Calculated properties

Compound; Space group; Theory; Result
HfCl2F2; P2/c, No. 13; r²SCAN+rVV10; "hole mass (at 4° from [101]) 1.2 m_e; hole mass (along [10−1]) 32 m_e; hole mass (along b) 47 m_e"
C8H14N4OS; P-1; r²SCAN+rVV10; "hole mass (at 3° from a) 4.9 m_e; hole mass (at 16° from the normal to the ac plane) 24 m_e"
Co2PaO6; P-31m; r²SCAN+U; "hole mass (in the ab plane) 2.7 m_e; hole mass (along c) 2.7 m_e"
CuBaSiTe3; Pc, No. 7; r²SCAN+rVV10; "hole mass (along a) 0.63 m_e; hole mass (along b) 2.1 m_e; hole mass (normal to the ab plane) 4.5 m_e"